First-principles data

Task: estimate the Boltzmann equation in r²SCAN result for Sc4Ga2O (No. 139).
Answer: r2SCAN BTE coherent share of κ_lat at 300 K 2.28 % and mean fractional phonon linewidth ⟨Γ/ω⟩ at T = 300 K from r²SCAN 1.3 %